DFT-PBE gives L12 NbZn3 (Pm-3m) an electronic density of states near the Fermi level (within about 0.2 eV) of 0.359 states/eV per atom, a ⟨v_F⟩ of 5.356 10⁵ m/s, a Hill shear modulus of 70.69 GPa, an isotropic Young's modulus in the Voigt–Reuss–Hill (VRH) scheme of 177.3 GPa, a second-order elastic constant C11 of 188.7 GPa and a second-order elastic constant C12 of 85.68 GPa.

optB88-vdW gives LaScIr4 (F-43m) an electronic density of states near the Fermi level (within about 0.2 eV) of 0.606 states/eV per atom.